First-principles data

Task: estimate the r²SCAN result for orthorhombic rubidium metaarsenite (#57).
Answer: Raman shift of the strongest line 835 1/cm, area fraction of the most intense Raman line in per cent 23, differential Raman cross section per unit volume of the strongest line 87 ×10⁻⁹ per cm per sr, differential Raman cross section per unit volume summed over all lines 380 ×10⁻⁹ per cm per sr and average electronic dielectric constant 2.96